Computed values

| crystal | theory | remark | result |
|---|---|---|---|
| Pa-3 PdAs2(100) on R-3m LaCuO2(01-12) | r2SCAN+rVV10 | this method failed a lab check: work of separation | work of separation per unit area 0.830 J m⁻² |
| P4_2/mnm MoO2(001) on P4_2/mnm SnO2(100), coincidence cell 3 | r2SCAN+rVV10 | this method failed a lab check: work of separation | work of separation per unit area 1.93 J m⁻² |
| Fm-3m YSe(100) on Im-3m W(110), coincidence cell 3 | r2SCAN+rVV10 | - | work of separation per unit area 2.15 J m⁻²; shortest interfacial contact distance 2.69 Å; contact potential difference Φ(YSe) − Φ(W) -2.36 eV |
| Pnnm FeSe2(101) on Pmmm KAuO2(010) | r2SCAN+rVV10 | - | work of separation per unit area 0.290 J m⁻²; shortest interfacial contact distance 3.32 Å; interface dipole potential 1.44 eV |